When Co-site W (W_{Co}) in cubic Laves phase Co2Ta (1/16 substitution) is calculated with DFT-PBEsol, the density of states within about 0.4 eV of the Fermi level is 1.347 states/eV per atom, the spin polarisation near the Fermi level is -2.22 %, the net spin moment of the cell is 1.153 μB and the largest spin moment on one atom is 0.130 μB.

When monoclinic NiKCs3O4 (No. 8) is calculated with DFT-PBEsol, the calculated band gap is 0.00 eV.

We ran DFT-HSE06 on a neutral missing Sc atom (v_{Sc}) in rhombohedral ScCaS2 (No. 166) (supercell of 28 atoms) and found that its density of states within about 0.4 eV of the Fermi level is 0.287 states/eV per atom.

When La4As3Se (P2/c) is calculated with SOGGA, the density of states within about 0.4 eV of the Fermi level is 0.286 states/eV per atom.

We ran DFT-HSE06 on the (11-20) surface of O3-NaTiS2 (R-3m) (6.9 Å film) (remark: doubtful) and found that its calculated band gap is 0.27 eV.

We ran DFT-r2SCAN on Bi-site Ge (Ge_{Bi}) in rhombohedral BiInRbH (No. 160) (1/8 substitution) and found that its substitution energy is 1.13 eV.

When Pt substituting for Ir (site 1 of 3) in La2Ir4RhGe3 (C222) (1 in 12) is calculated with DFT-r2SCAN, the substitution energy is -0.16 eV.

When Mg-site Pd (Pd_{Mg}) in geikielite (magnesium titanate) (1/8 substitution) is calculated with DFT-PBEsol, the substitution energy is 6.18 eV.

When a neutral S vacancy (site 5 of 5) in Sn3PtS5Te3 (Cm) (24-atom cell) is calculated with HSE12, the density of states within about 0.4 eV of the Fermi level is 0.091 states/eV per atom.

When Mo-site Ta (Ta_{Mo}) in trigonal MoV2TiN4 (No. 156) (1/4 substitution) is calculated with PBEsol+DMFT, the largest lasting moment of a d shell in the paramagnet is 0.369 μB and the largest instantaneous moment of a d shell is 1.800 μB.

When Ag2MnF5 (C2/c) is calculated with DFT-PBEsol (remark: doubtful: it relaxed to a cell whose proportions differ from the given one's by over 8%), the largest spin moment on one atom is 3.303 μB.

We ran DFT-r2SCAN on orthorhombic SnGa2MgN4 (No. 25) and found that its median energy of the optical transitions is 6.762 eV.

We ran DFT-HSE06 on a neutral missing W atom (v_{W}) in monoclinic MoWSiGe3 (No. 8) (supercell of 36 atoms) and found that its density of states within about 0.4 eV of the Fermi level is 0.116 states/eV per atom.

We ran HSE12+SOC on an orthorhombic PtSi2(001) slab (No. 58) (12.5 Å slab) and found that its work function is 4.82 eV.

We ran DFT (LDA) on a cubic AlScYMg(110) slab (No. 216) (5.0 Å slab) (remark: doubtful: it includes the strain energy of another functional's geometry) and found that its surface energy is 1.40 J/m2.

We ran DFT-r2SCAN on Zr-site Ta (Ta_{Zr}) in FeB-type zirconium monogermanide (1/16 substitution) (remark: doubtful: the average over energy may be far from the value at the Fermi level itself, and can even change the other way) and found that its density of states within about 0.4 eV of the Fermi level is 0.306 states/eV per atom.

When orthorhombic ZrPdCoSi2 (No. 22) is calculated with AM05 (remark: doubtful: it includes the strain energy of another functional's geometry), the energy of mixing from Co2ZrSi2 and Pd2ZrSi2 in the I4/mmm structure is 56.68 meV/atom.

When monoclinic Mo3Zr2Si4 (No. 14) is calculated with MACE-MPA-0 (machine-learned potential), the formation energy is -0.73 eV/atom.

When an orthorhombic Co5Ta(100) slab (No. 65) (7.1 Å slab) is calculated with EAM (force field), the surface energy is 2.15 J/m2.

When neutral antisite In on the P sublattice (In_{P}) (site 1 of 2) in trigonal In3PSb2 (No. 156) (36-atom supercell, elemental reference states) is calculated with DFT-r2SCAN (remark: doubtful), the formation energy is 1.61 eV.

When TaNi4P2 (P42/mnm) is calculated with SOGGA, the density of states within about 0.4 eV of the Fermi level is 0.653 states/eV per atom.

When Fe6Pd8CoNi (Cmmm) is calculated with SevenNet-l3i5 (machine-learned potential), the bulk modulus is 171 GPa.

We ran DFT-PBEsol on a neutral missing Cu atom (v_{Cu}) in rhombohedral GaZn2CuSe4 (No. 160) (supercell of 32 atoms) and found that its mean outward shift of the defect site's first shell of neighbours is -0.068 Å and its largest shift of a host atom is 0.124 Å.

When Cs4CuAg3O4 (Fmm2) is calculated with MACE-MPA-0 (machine-learned potential), the shear modulus (Hill average) is 7.27 GPa, the Young's modulus (Hill average) is 19.77 GPa, the highest zone-centre vibration of the computed cell is 566.8 cm⁻¹, the energy of mixing from CsAgO and CsCuO in the I4/mmm structure is -1.540 meV/atom, the Poisson's ratio (Hill average) is 0.360 and the longitudinal speed of sound in a polycrystal is 2.597 km/s.

When the (010) surface of IrNi5Zn6 (Cmmm) (6.1 Å film) is calculated with DFT-PBEsol, the density of states within about 0.2 eV of the Fermi level is 0.559 states/eV per atom.

When the (100) surface of WRu3 (I4/mmm) (7.6 Å film) is calculated with DFT-HSE06, the work function is 4.68 eV.

When Sm-type lithium is calculated with r2SCAN+D4, the density of states within about 0.2 eV of the Fermi level is 0.455 states/eV per atom and the mean Fermi velocity is 8.384 10⁵ m/s.

We ran rVV10 on a neutral missing Mo atom (Va_{Mo}) (next to 3 S and 3 Se) in trigonal VMoS3Se (No. 156) (supercell of 36 atoms) and found that its density of states within about 0.4 eV of the Fermi level is 0.436 states/eV per atom, its spin polarisation near the Fermi level is -18.06 %, its net spin moment of the cell is 5.371 μB and its largest spin moment on one atom is 0.818 μB.

When the (101) surface of Nb2Co2In (P4/mbm) (7.0 Å film) is calculated with HISS, the density of states within about 0.2 eV of the Fermi level is 0.352 states/eV per atom.

When a neutral missing Ca atom (v_{Ca}) (site 1 of 3) in monoclinic MnCa5Se6 (No. 12) (supercell of 36 atoms) is calculated with PBEsol+DMFT, the largest lasting moment of a d shell in the paramagnet is 4.804 μB and the largest instantaneous moment of a d shell is 4.824 μB.

We ran DFT-HSE06 on a rhombohedral In3Se(11-20) slab (No. 166) (7.8 Å slab) and found that its calculated band gap is 0.00 eV.

We ran DFT-r2SCAN on fergusonite LuNbO4 (C2/c) and found that its hole mass (harmonic mean over directions) is 1.814 m_e.